1. Cs3ReO4(101) surface (I-42m): r²SCAN+rVV10 (remark: may be polar) γ_surf 0.47 J/m2
2. NaLaSe4(102) surface (P4/nbm): r²SCAN+rVV10 (remark: may be polar) γ_surf 0.62 J/m2
3. Y4Ge3 (I-43d), (332) surface: r²SCAN γ_surf 1.37 J/m2
4. La2Rh2Sn (C2/c), (021) surface: r²SCAN γ_surf 0.99 J/m2
5. Sc3Al2B2(061) surface (Cmmm): r²SCAN γ_surf 1.69 J/m2
6. Pb2Te3(100) surface (C2/c): r²SCAN+rVV10 γ_surf 0.40 J/m2
7. Sc4HgS2(130) surface (Cmcm): r²SCAN γ_surf 0.93 J/m2
8. ZrTiC(110) surface (Imma): r²SCAN γ_surf 1.91 J/m2
9. Sr2RhHfO6(11-2) surface (P21/c): r²SCAN γ_surf 1.47 J/m2
10. Sc4O5(101) surface (I4/m): r²SCAN γ_surf 1.50 J/m2
11. Hf2CoAl8(100) surface (P4/mmm), without spin polarization: r²SCAN γ_surf 1.70 J/m2
12. CaY3In4(01-18) surface (R-3m): r²SCAN+rVV10 γ_surf 0.99 J/m2
13. Ga6SnTe10 (C2), (221) surface: r²SCAN+rVV10 (remark: perhaps lowered by a distortion) γ_surf 0.39 J/m2
14. Fe5GeB2(103) surface (I4/mcm): r²SCAN+rVV10 γ_surf 2.45 J/m2
15. ScZnAl2(221) surface (P4/mmm): r²SCAN γ_surf 1.52 J/m2
16. half-Heusler titanium nickel tin(100) surface (F-43m), without spin polarization: r²SCAN γ_surf 2.04 J/m2
17. orthorhombic La2CoO4(110) surface: r²SCAN γ_surf 1.01 J/m2
18. ScGe2 (scandium digermanide) (Cmcm), (021) surface plane: r²SCAN γ_surf 1.14 J/m2
19. CaAuGa(210) surface (Pnma): r²SCAN γ_surf 0.92 J/m2
20. Cu3GeSe4 (I-42m), (101) surface: r²SCAN+rVV10 γ_surf 0.65 J/m2
21. CsCl-type CsBr (Pm-3m), (221) surface: r²SCAN γ_surf 0.19 J/m2
22. Sc5As2(31-1) surface (C2/c): r²SCAN γ_surf 1.18 J/m2
23. ZrIrBi(100) surface (F-43m): r²SCAN γ_surf 1.67 J/m2
24. La2GeSi2(010) surface (Cmcm): r²SCAN γ_surf 0.71 J/m2